Computed values

- Fe8 Pt1 (I4/mmm, tetragonal), (1 1 2) facet: DFT-r2SCAN vacuum work function 4.47 eV